Calculated properties

We ran r2SCAN on trigonal AlRu₂O₆ in P321 and found that its elongation of the equilibrium crystal shape is 1, its flatness of the Wulff polyhedron is 1.044, its Wulff-shape surface energy Σγ_hkl A_hkl/ΣA_hkl is 1.51 J m-2, its energy of formation for a particle 5 nanometres in size is -1.583 eV/atom and its sphericity (Wulff construction) is 0.94.

When the (100) surface of LaNiAsH in P4/nmm (no spin) is calculated with r2SCAN, the work function φ is 3.27 eV.